Simulation summary

According to GGA-PBEsol, neutral antisite Te on the Zn sublattice (site 7 of 7) in Zn7S2Te5 (R3m, rhombohedral) (pure-element reservoirs, 42-atom supercell) (remark: doubtful: it relaxed to a cell whose proportions differ from the given one's by over 8%) has a formation energy of 1.9 eV. At the PET-OMat-S (machine-learned potential) level, a neutral In self-interstitial in InGa3As2Sb2 (Pmm2, orthorhombic) (pure-element reservoirs, 32-atom supercell) shows a formation energy of 2.0 eV. According to HSE, a neutral Si vacancy (site 3 of 4) in Sn4Si4CGe7 (Pm) (32-atom cell, from the pure elements) (remark: doubtful: it includes the strain energy of another functional's geometry) has a formation energy of 1.7 eV. According to PET-OMat-S (machine-learned potential), neutral interstitial C in Y8Ge5Te (I-4, tetragonal) (pure-element reservoirs, 28-atom supercell) has a formation energy of 0.9 eV.